crystal	symmetry	case	theory	phonon frequency below which 50% of the heat is carried for a grain size of 100 nm [cm⁻¹]	phonon frequency below which 90% of the heat is carried for a grain size of 100 nm [cm⁻¹]
Rb2PtC2	P-3m1	at 300 K	r2SCAN meta-GGA	91	413
AlSbO3	R-3	at 300 K	r2SCAN+rVV10	84	326